Sr2Zr3O8 (C2/m) was studied in DFT (r2SCAN), where its harmonic mean of the directional hole effective masses equals 2.258 m_e. Within r²SCAN+D3(BJ), Hf3S4SeTe (P3m1) (+0.8% biaxial strain in the (0001) plane) is found to have a unit-cell parameter a of 3.712 Å, a lattice parameter c of 18.24 Å, a theoretical density of 6.639 g/cc, an average nearest-neighbour interatomic distance of 2.605 Å, a d_min(Te–first shell) of 2.858 Å and a largest Te–ligand distance in the first coordination shell of 2.858 Å. Sc2AuAl (No. 123) (on the lattice of Sc2AuIn) was studied in HISS+SOC, where its calculated Eg equals 0.00 eV. MnPdCo3Ni3 (No. 38) was studied in PET-OMat-S (machine-learned potential), where its K0 equals 173 GPa. Within DFT (r2SCAN), Zr3In (No. 194) is found to have a R(589 nm) of 53.26 %, a refractive index n (λ = 589 nm) of 3.206, an extinction coefficient k at 589 nm of 3.122, a refractive index n (λ = 193 nm) of 1.899 and an extinction coefficient k at 193 nm of 2.204. molybdenum monocarbide (MoC) (No. 216) was studied in MS2, where its formation energy from the elements equals 0.60 eV per atom. Measurements on MoC (phase not stated) find a formation enthalpy of -28.5 kJ/mol (298.15 K). Within mBEEF, IrRh7 (No. 225) is found to have a formation energy from the elements of -0.01 eV per atom. Within DFT (PBEsol), La2Co2NiPt (No. 44) is found to have a volume per atom of 19.2 Å³ per atom. ordered Hf0.5Zr0.5IrCoCd (No. 115) (on the lattice of HfZrIr2Co2In2) was studied in MACE-MPA-0 (machine-learned potential), where its VRH shear modulus G equals 46.90 GPa, its Young's modulus (Voigt–Reuss–Hill average) equals 128.0 GPa, its elastic stiffness coefficient c11 equals 249.4 GPa, its elastic stiffness coefficient c12 equals 74.24 GPa, its elastic stiffness coefficient c13 equals 146.4 GPa and its elastic stiffness coefficient c33 equals 180.0 GPa. Within hybrid DFT (HSE06), Mg3Hg2Zn3S8 (P3m1) (on the lattice of Cd3Hg2Zn3S8) is found to have a calculated Eg (direct) of 1.918 eV. Within DFT (PBEsol), NaBCl4 (No. 63) is found to have an electron effective mass of 0.45 m_e. SrCa5Pt3Li3 (No. 8) was studied in DFT (PBEsol), where its volume per atom equals 27.6 Å³ per atom.